compound; symmetry; system; method; result
CdGaSbTe; #160; at the lattice parameters of HgGaSbTe; evGW0@r2SCAN; theoretical smallest valence-to-conduction band gap at the same k-point 0.813 eV
ordered ZnSe0.6Te0.4; #44; -; DFT-HSE06; "theoretical smallest valence-to-conduction band gap at the same k-point 1.969 eV; direction-averaged hole mass m_h (harmonic mean) 0.281 m_e"
GaAl2BP4; #25; under 3 GPa; DFT (LDA); theoretical smallest valence-to-conduction band gap at the same k-point 0.802 eV
ScGaAl2N4; #65; uniaxial strain ∥ [100]: +1.5%, transverse dimensions constant; DFT-r2SCAN; theoretical smallest valence-to-conduction band gap at the same k-point 2.707 eV
Sn3Si5GeC3; Cm; -1.5% biaxial strain in the (001) plane; DFT-HSE06; "theoretical smallest valence-to-conduction band gap at the same k-point 0.309 eV; total energy per atom referenced to zero strain 6.945 meV/atom; average in-plane stress (σ_xx + σ_yy)/2 (tensile > 0) -4.206 GPa"
ordered Ga0.75Al0.25P; #160; uniaxial strain ε = -1.6% along [0001]; DFT-HSE06; theoretical smallest valence-to-conduction band gap at the same k-point 2.439 eV
ordered PbS0.25Te0.75; #12; uniaxial strain ∥ [010]: +1.5%, transverse dimensions constant; DFT-r2SCAN; theoretical smallest valence-to-conduction band gap at the same k-point 1.024 eV
AlPO4; #4; -2.4% (001) biaxial strain; DFT-HSE06; "theoretical smallest valence-to-conduction band gap at the same k-point 7.441 eV; total energy per atom referenced to zero strain 1.875 meV/atom; average in-plane stress (σ_xx + σ_yy)/2 (tensile > 0) -0.804 GPa"